First-principles data

* Se(SiMe3)2 adsorbed on bare Cu(111), coverage 0.67 per nm², intact: r²SCAN+rVV10 (remark: this method missed its lab check; at best metastable, as a reacted form is lower in r2SCAN+rVV10) adsorption energy (negative if bound) -1.23 eV